Calculated properties

crystal	space group	case	theory	remark	binding energy E$_b$ between the vacancy and the C interstitial (zero-point vibrations omitted, positive if binding is favourable) [eV]	C–vacancy binding energy (relative to interstitial C, positive for attraction, with r2SCAN ZPE correction) [eV]
cubic Mo$_3$Si	Pm-3n	C trapped at a vacancy of Si, C adjacent to 6 Mo	r2SCAN+rVV10 on rescaled r2SCAN geometries	not checked against measurements	2.74	2.80